ZnInGaO4 (No. 160), As substituting for Ga, single-mode relaxation time approximation, ordered lattice, neutral defects, n_def = 1e20 cm⁻³, T = 300 K by PBEsol (partly with r2SCAN force constants) + T-matrix and Boltzmann transport (remark: the same calculation in r2SCAN missed its lab check; the real, disordered material conducts heat much less well) -> phonon mean free path at 50% cumulative thermal conductivity 200 nm
Nb at the coincidence interface of Cu(111) with Ru(0001), one solute atom per 0.72 nm², matched at 13:12 surface cells, rotated by 16.1°, Ru strained by -2.7% and -2.7% by r²SCAN (remark: not checked against measurements; an idealized interface, with no sites tried inside the Ru; the conductor would break within itself first) -> E_seg,FS (solute, bulk Cu substitutional site to Cu fracture surface, negative if bound) -0.33 eV
SnF4(001), reaction Sn* + 4 F* + Hacnac(g) → Sn vacancy + SnF3(acnac)(g) + HF(g) (acnac = 4-iminopent-2-en-2-olate) at a top Sn atom (originally bonded to 6 F), 1.65 nm² surface cell by ωB97M-V//r2SCAN+rVV10 (remark: r2SCAN+rVV10 missed its lab check on which materials etch) -> overall reaction energy per removed atom 3.59 eV
transition state in the aqueous cleavage of the Ge-Ge bond of GeH2(GeH3)-GeH3 (a cluster model of germanium) by HF, no further explicit waters, etchant at 1 mol/L, direct path with no adduct; at this point: Ge-F forms, Ge-Ge breaks and H transfer by B3LYP-D4/C-PCM -> distance between the central Ge and the leaving Ge 2.813 Å, modulus of the imaginary frequency ωi 564 1/cm, interatomic distance r(Ge-F) for the developing bond 2.769 Å, angle between the forming bond and the leaving-group bond 69 °
bare Mo(110) surface, band of the in-plane vibration of H bonded to three Mo (mixed with the up-and-down vibration of H bonded to three Mo; the 2nd highest in wavenumber of 3 such; one mode per cell) at the reacting site after the step SiH3* → SiH2* + H* (earlier: SiH4 dissociates at its bond to H), cell area 1.1 nm² by PBEsol (remark: such values missed their lab check in r2SCAN+rVV10; the product may have lower forms) -> wave number (harmonic) 845 1/cm
H-precovered InN(0001), reaction site excepted, reaction SiH2(g) + NH2* → NH(SiH3)* (insertion in a surface bond) at a surface In atom, 0.75 ML H coverage, H on an adjacent In, 1.30 nm² surface cell by HSE06-D3(BJ)//r2SCAN+rVV10 (remark: not checked against measurements; a higher saddle may lie on the way; a structure isn't fully relaxed; the surface rearranged as it relaxed) -> ETS relative to separated reactants -0.42 eV
Te-site-doped CdTe (F-43m) with 9.0×10²⁰ As atoms per cm³ (6.25% of that sublattice), ordered doping with neutral centers, lattice parameters constrained to undoped r2SCAN+rVV10 values, excluding spin-orbit coupling by TASK on r2SCAN geometries (remark: not checked against measurements) -> depth of EF below the valence-band edge for rigid undoped-host bands with the same hole count 0.199 eV, DOS at the Fermi level in the rigid-band approximation (undoped host, same hole density) 7.1e+21 per eV per cm³
gaseous MoCl4(NEt2), name: tetrachloro(diethylamido)molybdenum by G0W0@ωB97X-D3(BJ)//ωB97X-D3(BJ) (remark: not checked against measurements) -> binding energy of occupied level 1, counted from the highest, with levels of like energy grouped 8.7 eV, binding energy of occupied level 2, counted from the highest, with levels of like energy grouped 10.0 eV, binding energy of occupied level 3, counted from the highest, with levels of like energy grouped 10.0 eV, binding energy of occupied level 4, counted from the highest, with levels of like energy grouped 10.3 eV, binding energy of occupied level 5, counted from the highest, with levels of like energy grouped 10.7 eV, binding energy of occupied level 6, counted from the highest, with levels of like energy grouped 10.7 eV
AlN(10-10) with Al-NH2 and N-H surface groups, one on each top Al and N atom, reaction N-AlMe(OiPr)* + NH2 → N-Al(NH2)(OiPr)* + Me (ligand's substitution by a radical; following N-H* + AlMe2(OiPr) → N-AlMe(OiPr)* + CH4; the grafted Al is bonded to one N and one NH2 of the surface), 0.93 nm² surface cell by transition-state theory on rev-vdW-DF2//r2SCAN+rVV10 (remark: not checked against measurements) -> base-10 logarithm of the per-site rate (s⁻¹, per free site) of barrier crossing from the gas at 1 Torr and 100 °C -8.0, base-10 logarithm of the per-site rate (s⁻¹, per free site) of barrier crossing from the gas at 1 Torr and 200 °C -5.8, base-10 logarithm of the per-site rate (s⁻¹, per free site) of barrier crossing from the gas at 1 Torr and 300 °C -4.3, base-10 logarithm of the per-site rate (s⁻¹, per free site) of barrier crossing from the gas at 1 Torr and 400 °C -3.2, log10(k/s⁻¹) from the adsorbed state at 100 °C -2.8, log10(k/s⁻¹) from the adsorbed state at 200 °C 0.4
bare zinc-blende ZnS(110), surface Zn atom (bonded to 3 S, and to Cl of the adsorbate; 0.3 Å below the adsorbate-free surface's top heavy atom) beside intact adsorbed HfCl4, coverage 0.82 per nm² by r2SCAN+rVV10 -> shortest Zn–S bond length 2.28 Å, maximum Zn–S bond length 2.32 Å, interatomic distance of the Zn-Cl bond (substrate to adsorbate) 2.46 Å
rock-salt MgO supercell with 8 of its 16 Mg atoms replaced by Be, zero-stress geometry in I41/a, lowest-energy atomic arrangement found, axes chosen so that apc ≤ bpc ≤ cpc by PBEsol on r2SCAN+rVV10 geometries (remark: not checked against measurements; the rock-salt cell is probably only metastable; the rock-salt cell is far from its ideal form) -> mean Z*aa(Mg) 1.82 e, mean magnesium dynamical effective charge along the b axis 1.98 e, site-averaged BEC of Mg along c 1.98 e, mean Z*aa(Be) 1.87 e, mean beryllium dynamical effective charge along the b axis 1.76 e, site-averaged BEC of Be along c 1.76 e
N dangling bond (backed by two Si) with added F near the interface of Si3N4 on the polar faces of GaN, 2.7 Å into amorphous Si3N4 from interface 1 (Ga face, (0001), of GaN) by TASK (remark: one site in one model; a lower structure may be missing; the passivant doesn't stay bonded at the defect; the defect moves or rebonds away from this site; the same calculation in HSE06 missed its lab check) -> -1/-2 CTL relative to the GaN VBM 1.48 eV